First-principles data

compound; symmetry; case; theory; remark; result
LiLuNiPb; F-43m; +1% biaxial strain in the (001) plane; r2SCAN; -; "direction-averaged hole mass mh (harmonic mean) 0.213 m0; energy relative to the unstrained structure 1.641 meV atom⁻¹; average in-plane normal stress (+ tensile, − compressive) 1.499 GPa"
K2PbMo2O8; #166; -; revTPSS; doubtful; CBM effective mass 1.51 m0
MgLa2GeO6; R-3; -; LDA; -; volume per atom 11.3 Å³/atom
Ba4BiTe2I; #139; -; r2SCAN; -; Debye temperature derived from elastic moduli 160.8 K
Sc4AuAg2Cd; #166; -; r2SCAN; -; "elastic stiffness coefficient c33 165.3 GPa; elastic stiffness coefficient c44 30.72 GPa; νH 0.323; isotropic aggregate VP 4.383 km/s; transverse acoustic velocity vT in polycrystalline form 2.243 km/s; Debye temperature derived from elastic moduli 274.6 K"
BaRa2Ga3Si3H3; #146; constrained to the BaRa2Al3Si3H3 lattice; rMS-RPBEl; -; theoretical minimum direct band gap 0.900 eV
In3GaPSb3; #6; -; PBEsol; -; volume per atom 30.5 Å³/atom
Ni6N; #162; -; PBEsol+DMFT; -; "maximum dynamically screened moment of a d shell in the paramagnetic state 0.167 μ_B; max. d-shell μ_inst 1.058 μ_B; quasiparticle mass enhancement 1.781"